DFT results

FeAgS₂ (P6₃/mmc) was studied in PBEsol+DMFT, where its largest long-lived d-shell local moment in the paramagnetic state equals 0.952 Bohr magnetons, its maximum short-time (τ = 0) d-shell moment equals 1.674 Bohr magnetons and its ratio of the quasiparticle effective mass to the band mass equals 2.938.